r2SCAN gives hydrogen interstitial defect in a-In-Sn-O, In/Sn = 9/1 (charge state -1, H forms a hydroxyl on an O with three In neighbours (2.18, 2.20, 2.56 Å), nearest other O 2.15 Å from H) (remark: a learned potential made the glass; this method's wavenumbers just missed their lab check) a harmonic O-H stretch wavenumber of 3653 cm-1, a O-H bond length of 0.971 Å and a Bader charge of H of 0.58 e. r2SCAN predicts that hydrogen interstitial defect in a-In-Sn-O, In/Sn = 5/1 (charge state +1, H forms a hydroxyl on an O with three In neighbours (2.11, 2.35, 2.43 Å), nearest other O 1.76 Å from H) (remark: a learned potential made the glass; this method's wavenumbers just missed their lab check) has a harmonic O-H stretch wavenumber of 3158 cm-1, a O-H bond length of 0.993 Å and a Bader charge of H of 0.60 e. r2SCAN predicts that interstitial H in amorphous In-Ge oxide (In:Ge = 5:1) (charge -1, as a hydroxyl whose O is bonded to In at 2.07 Å, In at 2.13 Å, with the next O 1.47 Å from H) (remark: a learned potential made the glass; this method's wavenumbers just missed their lab check) has a harmonic O-H stretch wavenumber of 2603 cm-1, a O-H bond length of 1.021 Å and a Bader charge of H of 0.63 e. r2SCAN predicts that a-SnO₂:H_i (in charge state +1, bonded as H–O(Sn)2 with O–Sn distances 2.08, 2.09 Å, next O 1.77 Å from H) (remark: a learned potential made the glass; this method's wavenumbers just missed their lab check) has a harmonic O-H stretch wavenumber of 3108 cm-1, a O-H bond length of 0.998 Å and a Bader charge of H of 0.64 e. r2SCAN predicts that H_i defect in amorphous In-Sn-Zn oxide, cation ratio In:Sn:Zn = 1:1:1 (charge -1 (hydroxyl), O–Zn bond lengths 2.04 and 2.05 Å, O–In 2.34 Å, H to next O 1.43 Å) (remark: a learned potential made the glass; this method's wavenumbers just missed their lab check) has a harmonic O-H stretch wavenumber of 2480 cm-1, a O-H bond length of 1.025 Å and a Bader charge of H of 0.61 e.